Simulation summary

| Compound | Space group | System | Theory | Ionization potential [eV] |
|---|---|---|---|---|
| trigonal HgPo (mercury polonide) | P3₁21 | (101̄0) surface plane, 13.3 Å film | HSE06 | 4.65 |